B1 Pd6 Zn2, (111) thin film, film thickness ~9 Å, plane indexed on the ordered lattice, Ni replacing the outermost Pd atoms | PBEsol | work function: 4.9 eV